harmonic transition-state theory on RPBE//rev-vdW-DF2 run on decomposition of surface-bound SiH3SiH2SiH2 to surface-bound SiH2SiH2 and SiH3 on silicon-terminated TaSi2(10-12) (remark: an adsorbate has partly split) finished: log10 of the reverse rate constant in s⁻¹ at 300 °C, per site at unit coverages = 3.8
LAK on r2SCAN geometries run on underdense amorphous InGaZnO4 of density 4.75 g/cm³, O atom (bonded to 1 In, 1 Ga and 1 Zn at 1.81 to 2.09 Å), defect-free, melt-quenched sample 4 (remark: such values missed their lab check; a learned potential made the glass) finished: ¹⁷O C_Q = 3.57 MHz
harmonic transition-state theory on r2SCAN+rVV10//rev-vdW-DF2 run on the reaction Ta(NH)Br3* → TaBr3* + NH* on N-terminated ε-TaN(10-11) (remark: the same calculation in rev-vdW-DF2 missed its lab check on barriers; the saddle has no imaginary mode on a rigid slab; the barrier may be too low, as DFT didn't follow the whole path) finished: log10(kf/s⁻¹) at 200 °C = 6.4, log10(kf/s⁻¹) at 300 °C = 7.5, log10(kf/s⁻¹) at 400 °C = 8.2, log10 of the reverse rate constant in s⁻¹ at 300 °C, per site at unit coverages = 5.2
transition-state theory on r2SCAN+rVV10 run on (0001) surface of wurtzite CoO bearing 5.7 bridging OH groups per square nanometre, representing cobalt native oxide, reaction O-H* + Ru(EtCp)2 → O-Ru(EtCp)* + EtCpH (Ru(EtCp)2 = bis(ethylcyclopentadienyl)ruthenium) at a full inhibitor layer of aniline (bound by aniline + OH* → C6H6N* + H2O; 3.6 per nm²), less one molecule per cell,, A = 1.40 nm², P = 10 Pa (remark: not checked against measurements; the reference layer relaxed to a lower form; with estimated vibrations) finished: log10 of the net turnover frequency in s⁻¹ at 150 °C, neglecting competing reactions = -27.3, log10 of the net turnover frequency in s⁻¹ at 250 °C, neglecting competing reactions = -22.3, log10 of the net turnover frequency in s⁻¹ at 350 °C, neglecting competing reactions = -18.8
transition-state theory on HSE06-D3(BJ)//r2SCAN+rVV10 run on amorphous SiO2 with 4.1 OH per nm², reaction O-[C3H9Si]* + Hf(NEtMe)4 → O-Hf(NEtMe)3* + [C3H9Si]NEtMe (Hf(NEtMe)4 = tetrakis(ethylmethylamido)hafnium) at a full inhibitor layer of (dimethylamino)trimethylsilane (bound by SiMe3(NMe2) + H* → SiC3H9* + C2H7N; 2.8 per nm²), less one molecule per cell,, 1.45 nm² cell, gas at 10 Pa (remark: not checked against measurements; one patch of a glass that a learned potential made; other bonds change too; the slab has a lower form; with estimated vibrations) finished: log10 of the net turnover frequency in s⁻¹ at 150 °C, neglecting competing reactions = -28.4, log10 of the net turnover frequency in s⁻¹ at 250 °C, neglecting competing reactions = -24.5, log10 of the net turnover frequency in s⁻¹ at 350 °C, neglecting competing reactions = -21.8
r2SCAN+rVV10 run on a single Cu adatom on two layers of pseudomorphic Ag on W(110) (remark: a lower site may have been missed; the added element's arrangement is assumed) finished: d_min(adatom–Ag) at the lowest-energy adsorption site = 2.54 Å, zad − z_top(clean) at the lowest-energy site = 1.73 Å, net Bader charge at the lowest-energy adsorption site = 0.03 e, adatom local spin magnetic moment, magnitude, by Hirshfeld analysis at the energetically most favorable site = 0.00 Bohr magnetons
r2SCAN+rVV10 on r2SCAN geometries run on bare Pt(111) surface, one impact of a neutral 6.8 eV Xe atom, 30° off-normal incidence, aimed along a line 1.91 Å from one top-layer Pt atom and 0.58 Å from another, substrate temperature 0 K, at the instant of maximum force on the projectile (remark: not checked against measurements; one trajectory, not a mean) finished: system potential energy measured from that of the unperturbed target and the free projectile = 3.29 eV
LAK on r2SCAN geometries run on InGaZnO4 (R3m) with Si on 4% of the In sites (4.9×10²⁰ cm⁻³), crystal with Ga and Zn in separate layers, periodic array of neutral dopants, at the undoped r2SCAN lattice, no spin-orbit coupling (remark: not checked against measurements) finished: Fermi velocity relative to that of the undoped band, corrected for supercell zone folding = 0.99, unfolded spectral weight at the Fermi level = 98 %, contribution of silicon orbitals to the band on the Fermi surface (FS) = 0.5 %, wavefunction weight of the undoped band on the replaced atom at kF = 1.1 %
HSE06 on r2SCAN geometries run on amorphous In-Ga-Zn oxide (In:Ga:Zn = 5:1:3), In atom (bonded to 6 O; 3.61 Å from the defect) at an O vacancy (charge +2; the missing O was bonded to 3 In and 1 Zn; nearest metals Zn at 2.1 Å, In at 2.5 Å, In at 2.8 Å, In at 2.9 Å and Zn at 3.2 Å) (remark: such values missed their lab check, which had only other elements; a learned potential made the glass; includes a lasting rearrangement of the glass) finished: nuclear quadrupole interaction constant C_Q(¹¹⁵In) = -325 MHz
HISS run on monoclinic HfO2 (P21/c), W on Hf's site, net spin 2 μB at charge -2 and 1 μB at charge -3, in a metastable form at charge -3 (remark: one charge is never the lowest (negative U); the same atoms are lower as another defect; the host also self-traps holes; such values missed their lab check) finished: Eem for hole capture at q = -3 (vertical, if radiative) = 5.38 eV
RPBE ΔSCF on r2SCAN+rVV10 geometries run on clean C54 TiSi2(001) surface, surface Si atom (bonded to 3 Si and 4 Ti, and to C of the adsorbate; 0.2 Å above the adsorbate-free surface's top heavy atom) beside intact adsorbed acetylacetone (enol), θ = 0.64 nm⁻² (remark: its lab check passed, but had no case like this; the thin slab distorts; the surface is metastable, as it has a lower form) finished: silicon 2p3/2 electron binding energy below the Fermi level after calibration against a single experimental peak = 99.49 eV, binding energy offset of the silicon 2p3/2 photoemission peak from the substrate's own peak = 0.41 eV
B2GP-PLYP-D3(BJ)//ωB97X-D3(BJ) run on gas-phase dissociative ionization e⁻ + GeMe(OH)3 → GeMe(OH)2⁺ + OH + 2 e⁻ (remark: not checked against measurements) finished: thermochemical onset at 0 K = 11.46 eV
r2SCAN ΔSCF on HSE06 geometries run on fully strained GaP epilayer on (001)-oriented silicon, Ga atom (bonded to 4 P at 2.36 Å; 8.2 Å into the GaP from the interface) in a stack (remark: atoms' shifts narrowly missed their lab check; one small model of the interface) finished: Ga 2p BE shift (reference: mean peak position inside the GaP) = 0.00 eV
RPBE//rev-vdW-DF2 run on scission of a ring bond in cyclo[C(CHC)CHCHCHCH]*, yielding CHCHCHCHCCHC*, on Ru(10-11) finished: energy barrier for the surface reaction from the adsorbed initial state = 0.91 eV
DLPNO-CCSD(T)/CBS//B3LYP-D4 plus ωB97M-V/SMD solvation run on cleavage of the Si-O bond in SiH(SiH3)2-OH (Si cluster model) by aqueous HF, 3 additional explicit water molecules, 1 M etchant, associative mechanism (remark: this method missed its lab check) finished: largest free energy barrier at 25 °C measured from the reactants or any preceding minimum = 74.7 kJ/mol, log10 of the pseudo-first-order Eyring rate constant per bond in s⁻¹ at 25 °C and 1 mol/L etchant = -0.3
r2SCAN + T-matrix and Boltzmann transport run on beta-Ga2O3 (C2/m), In on Ga's site, octahedral Ga site, neutral, 1e20 defects/cm³, 300 K, relaxation-time approximation (remark: this method missed its lab check) finished: phonon frequency at 50% thermal conductivity accumulation = 2.2 THz, MFP below which phonons contribute 50% of the lattice thermal conductivity = 81 nm
ωB97M(2)//PBE0-D3(BJ) run on gas-phase reaction Hf(CF3)(OMe)3 → Hf(OMe)3 + CF3 (remark: not checked against measurements) finished: bond dissociation enthalpy (BDE) at 298 K = 335.6 kJ/mol
r2SCAN+rVV10 run on polar orthorhombic (space group No. 29) ZrO2 co-substituted with La (6.25% of cation sites) and Ti (3.12% of cation sites) plus compensating O-site vacancies (1.56% of O sites), σ = 0, single SQS configuration, Zr29La2TiO63 finished: CN_eff(La) = 6.6, average bond length of La = 2.391 Å, CN_eff(Zr) = 6.6, average bond length of Zr = 2.143 Å, CN_eff(Ti) = 5.5, average bond length of Ti = 2.004 Å
LAK on r2SCAN geometries run on amorphous In-Zn-O with In:Zn = 1:3, Zn atom (bonded to 4 O; to 5 O without the defect; 2.70 Å from the defect) at an O vacancy holding two H (charge +2; as one H on metal and a hydroxyl; the missing O was bonded to 1 In and 3 Zn; nearest metals Zn at 1.9 Å, Zn at 1.9 Å, In at 2.4 Å, Zn at 2.5 Å and Zn at 3.0 Å) (remark: such values missed their lab check; a learned potential made the glass) finished: QCC C_Q for Zn-67 = 21.0 MHz
scalar-relativistic r2SCAN run on an isolated pair of neutral Br and In atoms, lowest electronic state found, spin-unrestricted finished: expectation value of the total spin-squared operator S² at r = 2.2 Å = 0.00
DLPNO-CCSD(T)/CBS//B3LYP-D4 plus ωB97M-V/SMD solvation with no outer waters run on the aqueous equilibrium [Au(H2O)2]⁺ + C3H2O4²⁻ ⇌ [Au(C3H3O4)(OH)]⁻ + H2O, ligand, in any protonation state: malonate (remark: the same calculation in ωB97M-V/SMD missed its lab check; the method's mean absolute error on like measurements is 9.5 log units) finished: log10 K_assoc at T = 25 °C = 15.7
DFT-HSE06 run on Mg_Ga in free-standing monolayer GaSe (remark: not checked against measurements) finished: formation energy when neutral (from hcp Mg and solid Ga) = 0.27 eV
r2SCAN+rVV10 on rev-vdW-DF2 geometries run on pristine Mo(110), ordered monolayer of the carboxylic acid C13H26O2 (R-COOH → RCOO* + ½ H2, R = dodecyl), surface density 4.77 molecules per nm², 1 in each cell (remark: not checked against measurements; a carboxylate has bent over, and binds through its carbon too) finished: monolayer formation energy per molecule from the uncoated substrate and the vapor (negative values favorable) = -3.42 eV
r2SCAN+rVV10 run on capacitor at V = 0 (film: wurtzite GaN (0001), both electrodes: TiN (111) with N termination), 8 cation planes thick, rock-salt TiN strained to fit the film, abrupt single-domain model, at the interface that the polarization points away from (remark: not checked against measurements; the electrode is strained by up to 6.6%; an electrode reconstructed) finished: areal density of contacts between nitrogen in the film and titanium in the electrode = 11.4 per nm², shortest distance from a film nitrogen atom to an electrode titanium atom = 2.04 Å, average N(film)–Ti(electrode) contact distance = 2.04 Å, areal density of contacts between gallium in the film and titanium in the electrode = 34.2 per nm², shortest distance from a film gallium atom to an electrode titanium atom = 3.25 Å, average Ga(film)–Ti(electrode) contact distance = 3.25 Å
r2SCAN+rVV10 run on β-Si3N4(0001) with 6.0 OH and 6.0 NH per nm², etch step (*N)2(*NH)Si(OH) + H2O(g) → (*N)2Si(OH)2···*NH2 (H2O adding across the Si-N back bond (to *NH), with a neighbouring group of the surface as the proton's relay), 1.50 nm² cell (remark: one edge is a state of the slab's back; the surface is metastable, as it has a lower form) finished: highest occupied level of the slab relative to the vacuum level before reaction = -6.62 eV, slab LUMO energy vs. vacuum before the reaction step = -1.99 eV
DFT-r2SCAN run on wurtzite AlN (P63mc, no. 186), lithium at an interstitial site, charge state +1 finished: Li–N distance (4th to 6th nearest N atoms) = 2.43 Å, k_stretch(Li–N) for the 4th–6th nearest N = -1.3 eV/Å²
DFT-HSE06 run on C (Fd-3m, no. 227), selenium at a substitutional site, lowest-energy structure taken separately for each charge (remark: it may have changed its form) finished: defect level E(+1/0) − Ev in the most stable orientation, uniaxially stressed along [110] to +1% strain = 3.568 eV
r2SCAN+rVV10 run on pseudomorphic Zn on Ir(111) finished: pseudomorphic strain of the layer relative to its own hexagonal close-packed (0001) plane (positive when stretched) = 4.5 %, εxx = εyy relative to fcc (111) at equal atomic volume (positive = tension) = -0.3 %
ωB97M-V//ωB97X-D3(BJ) run on the gas-phase dissociation PPhCl2⁻ → PCl2 + Ph⁻ (remark: not checked against measurements) finished: energy change on dissociation at 0 K = 3.36 eV
HSE06 on r2SCAN+rVV10 geometries run on polar orthorhombic (Pca21) Hf0.5Zr0.5O2, clamped to the polar phase's (001) plane at +2% biaxial strain, in its own lowest orientation, one quasi-random Hf16Zr16O64 cell (remark: not checked against measurements) finished: computed bandgap energy = 5.64 eV
DFT-HSE06 run on CoPPd (P4/nmm, no. 129), relaxed using the r2SCAN functional finished: ρλ along the a axis at constant λ = 37.1 ×10⁻¹⁶ Ω m², c-axis ρ₀λ figure of merit in the constant-mean-free-path approximation = 32.8 ×10⁻¹⁶ Ω m², ρλ product (constant mean free path, from the direction-averaged conductivity) = 35.5 ×10⁻¹⁶ Ω m²
rev-vdW-DF2 run on C2H2(ads) → 2 CH(ads) on Rh(111) with 4.0 preadsorbed C atoms per nm², 1.01 nm² of surface per periodic cell (remark: this method missed its lab check on clean surfaces' barriers; the barrier may be far too high, as the top wasn't joined to the reactant; no saddle, as the path falls straight to the products) finished: maximum energy along the proposed reaction path, relative to the adsorbed reactant = 0.74 eV, proposed-path E_max relative to infinitely separated product adsorbates = 0.92 eV